DFT results

Formula, Symmetry, Case, Method, Remark, Result
Rb2SiH6, "Fm-3m, #225", "(111)-plane biaxial strain: -3%, cell clamped out of plane", DFT-r2SCAN, -, strain energy 4.736 meV/atom; mean in-plane normal stress in the tension-positive convention -1.636 GPa
C13H6F4O4Se, "P2_12_12_1, #19", -, SevenNet-0+D3(BJ) (machine-learned potential), -, mean atomic volume 11 A^3/atom
TiVMo2O6, R3, -, DFT-r2SCAN, "doubtful: the run may have ended in a false, metastable or unconverged electronic or spin state", mean atomic volume 10 A^3/atom
Li2MgSiSe4, "I-42m, #121", -, DFT-r2SCAN, -, optical transition energy (median) 6.829 eV
CuMnLi14O9, "P3, #143", +3% biaxial strain parallel to (0001), DFT-r2SCAN, "doubtful: the cells may be in different spin or electronic states, so their differences needn't come from the stated change", net magnetic moment μ 0.2 Bohr magnetons per atom
MgGeZnSe3, "P3m1, #156", -, DFT-HSE06, -, calculated bandgap energy 0.5 eV
ZnAsP, I212121, -, PET-OMat-S (machine-learned potential), -, mean atomic volume 21 A^3/atom
GaCrBr2F, "P4/mmm, #123", alternating spin-up and spin-down (110) planes, DFT-HSE06, -, net magnetic moment μ 0.0 Bohr magnetons per atom
In3Y6O2, "I4/mmm, #139", +0.8% biaxial strain parallel to (001), DFT-r2SCAN, -, a-axis lattice constant 4.724 Å; cell length c 24.48 Å; density ρ 5.531 g cm⁻³; average nearest-neighbor distance 2.578 Å; shortest In nearest-neighbour distance 3.140 Å; maximum distance from In to its first-shell neighbors 3.806 Å
ZnPt3Sb2, "Cmcm, #63", -, MACE-MPA-0 (machine-learned potential), -, bulk modulus 107 GPa
Ca4Al4P4CN3, I4mm, -, r²SCAN-L, doubtful: it includes the strain energy of another functional's geometry, heat of formation -0.5 eV per atom
Al5Cu2Ag2Co, "Cm, #8", -, r²SCAN+rVV10, -, mean atomic volume 15 A^3/atom
V2HgZnO7, "C2, #5", "ordered, space group C2, 100% unlike pairs", DFT-r2SCAN, -, optical transition energy (median) 5.944 eV
Cd2Zn4Mo, "I4/mmm, #139", -, MACE-MPA-0 (machine-learned potential), -, bulk modulus 111 GPa
SnZn3Si2O8, "C2/m, #12", -, DFT (LDA), -, calculated bandgap energy 2.2 eV
Mn4Ni5, I4/mmm, -3% biaxial strain in the (001) plane, DFT-r2SCAN, not the ground state; doubtful, mean atomic volume 12 A^3/atom
InAu3Sb2, "Cmcm, #63", -, WC, -, N(E) within ~0.4 eV of EF 0.378 states/eV per atom
Pd2Ir7, "P-62m, #189", -, DFT-r2SCAN, -, mean atomic volume 14 A^3/atom
CuHSe, "Ama2, #40", -, DFT-r2SCAN, -, mean atomic volume 15 A^3/atom
WBi2O6, "C2/m, #12", uniaxial [010] strain of -3%, B1WC, -, calculated bandgap energy 3.1 eV
AuCuSr4Sb2, "P4/mmm, #123", -, optB88-vdW, -, mean atomic volume 30 A^3/atom
C3I3As3, "R-3c, #167", P = 3 GPa, r²SCAN+rVV10, -, directional harmonic mean hole mass ⟨1/mh*⟩⁻¹ 1.045 m_0
Co2CuFeLa4Ge8, "Cm, #8", P = 5 GPa, SevenNet-0 (machine-learned potential), -, mean atomic volume 19 A^3/atom
Co3Ni, P63/mmc, at 8 GPa, DFT-r2SCAN, doubtful: it includes the strain energy of another functional's geometry, enthalpy relative to the P-6m2 phase -28.70 meV/atom
PF3, "P6_3mc, #186", P = 4 GPa, HSE06+D3, -, a-axis lattice constant 5.319 Å; cell length c 4.465 Å; density ρ 2.670 g cm⁻³; average nearest-neighbor distance 1.575 Å
Nb6Ti7, "R-3m, #166", -, DFT-r2SCAN, -, "density ρ 6.312 g cm⁻³; average nearest-neighbor distance 2.729 Å; a-axis lattice constant 5.278 Å; cell length c 29.20 Å; ⟨dNN⟩ (Nb site, 12-fold coordination) 2.898 Å"
AuAg3La4, "P4/mmm, #123", -, DFT-PBEsol, -, mean atomic volume 26 A^3/atom
YIrGe2, Cmcm, -, rev-vdW-DF2, -, calculated bandgap energy 0.0 eV
NbSe2, "P6_3/mmc, #194", uniaxial [1-100] strain of +1.5%, rev-vdW-DF2, -, N(E) within ~0.4 eV of EF 0.624 states/eV per atom; strain energy 1.931 meV/atom; longitudinal stress in uniaxial tension (+) or compression (−) 1.887 GPa
IrSe2, "R-3m, #166", -, HSE06+D3(BJ), -, avg. Fermi velocity vF 4.177 10⁵ m/s
Ag3Au4Pd, "I4/mmm, #139", +2.4% biaxial strain parallel to (001), DFT-HSE06, -, mean atomic volume 17 A^3/atom
NbS2, -, sheet, rVV10, -, work function φ 5.5 eV